When a (001) film of MgHg2 (about 14 Å thick (on the ordered crystal's own axes)) is calculated with GGA-PBEsol, the DOS within ~0.2 eV of EF is 0.385 states/eV per atom.
We ran r2SCAN meta-GGA on TaNb2CN2 [Immm] and found that its DOS within ~0.2 eV of EF is 0.405 states/eV per atom.
When an ultrathin sheet of Hf2S2SeTe [Pm] (number of layers: 2) is calculated with rev-vdW-DF2 (remark: doubtful), the DOS within ~0.2 eV of EF is 0.096 states/eV per atom.
When Ni3Al4 [C2/m] is calculated with GGA-PBEsol, the DOS within ~0.2 eV of EF is 0.500 states/eV per atom.
We ran GGA-PBEsol on Co2PBr(11-20) surface [P-6m2] (9.6 Å thick) and found that its DOS within ~0.2 eV of EF is 0.793 states/eV per atom.
We ran GGA-PBE on PtPdSi2(010) surface [Pmc2_1] (18.2 Å thick) and found that its DOS within ~0.2 eV of EF is 0.416 states/eV per atom.
When HfZr2N3 [P-3m1] is calculated with optB88-vdW, the DOS within ~0.2 eV of EF is 0.304 states/eV per atom.
When the (111) surface of L12 LaPd3 [Pm-3m] (12.2 Å film) is calculated with DFT-LDA, the DOS within ~0.2 eV of EF is 0.333 states/eV per atom.
When NiAs-type chromium antimonide(10-10) surface [P6_3/mmc] (13.5 Å thick) is calculated with AM05, the DOS within ~0.2 eV of EF is 0.549 states/eV per atom, the spin polarization ratio near the Fermi energy is 30.31 % and the maximum local spin moment is 3.136 μ_B.
We ran GGA-PBEsol on a (10-11)-cut slab of nickel subsulfide (thickness of about 8 Å, with substitution of the outermost Ni by Cr) and found that its DOS within ~0.2 eV of EF is 0.588 states/eV per atom, its spin polarization ratio near the Fermi energy is 11.08 % and its maximum local spin moment is 3.400 μ_B.
We ran GGA-PBE on PtCoO2 delafossite(11-20) surface (7.1 Å thick) and found that its DOS within ~0.2 eV of EF is 0.583 states/eV per atom.
We ran WC on InBP2(11-20) surface [P3m1] (5.5 Å thick) and found that its DOS within ~0.2 eV of EF is 0.320 states/eV per atom.
When niobium carbide(110) surface [F-43m] (3.4 Å thick) is calculated with revPBE, the DOS within ~0.2 eV of EF is 1.007 states/eV per atom.
We ran WC on HfCoIrSi2(110) surface [Cmme] (9.5 Å thick) and found that its DOS within ~0.2 eV of EF is 0.626 states/eV per atom and its maximum local spin moment is 0.018 μ_B.
We ran DFT-LDA on the (110) surface of TlBi [F-43m] (12.4 Å film) (remark: doubtful) and found that its DOS within ~0.2 eV of EF is 0.231 states/eV per atom.
We ran r2SCAN+rVV10 on LiMoC2(11-20) surface [R-3m] (9.2 Å thick) and found that its DOS within ~0.2 eV of EF is 0.379 states/eV per atom.